1. a-SiO2 (4.1 OH/nm²), reaction O-H* + Hf(OiPr)4 → O-Hf(OiPr)3* + iPrOH (Hf(OiPr)4 = tetraisopropoxohafnium) at a full inhibitor layer of (dimethylamino)trimethylsilane (bound by SiMe3(NMe2) + H* → SiC3H9* + C2H7N; 2.8 per nm²), less one molecule per cell,, simulation cell cross-section 1.45 nm²: optB88-vdW//r2SCAN+rVV10 (remark: not checked against measurements; from a constrained structure, not a true saddle; one patch of a glass that a learned potential made; the slab has a lower form) ETS − E(separated reactants) -1.08 eV, change in transition-state energy due to the inhibitor (inhibited − uninhibited, most favorable site on each) 0.52 eV